Computed values

formula & functional & remark & ΔE_seg (reference: most stable solute site in bulk Cu, negative = segregation favored) [eV] \\
\hline
Al diffusion along the Σ19 (331)[1-10] symmetric tilt grain boundary in fcc Cu & DFT-PBEsol & the same calculation in r2SCAN missed its lab check & -0.14 \\